gas-phase ion-pair formation e⁻ + ZnCl(NMe2) → ZnCl⁻ + NMe2⁺ + e⁻ by ωB97M-V//ωB97X-D3(BJ) (remark: not checked against measurements; unsure, as CCSD(T) disagrees; a ground state's spin is unsure; the ion is taken intact, though it has a lower isomer) => thermochemical onset at 0 K 9.48 eV
the aqueous cleavage of the Si-Ge bond of SiF3-GeH3 (a cluster model of SiGe) by F⁻, 3 further explicit waters, etchant at 1 mol/L, associative path by DLPNO-CCSD(T)/CBS//B3LYP-D4 plus ωB97M-V/SMD solvation (remark: this method missed its lab check) => ΔG_TS4 relative to the sum of the isolated reactants (transfer of 2 H, T = 25 °C) 10.7 kJ/mol, relative free energy of the product complex (PC) at 25 °C, with the sum of the isolated reactants set to zero -116.9 kJ/mol